First-principles data

Task: estimate the r2SCAN-L result for CsCl-type RuGa.
Answer: Ru spin magnetic moment ms 0.00 μ_B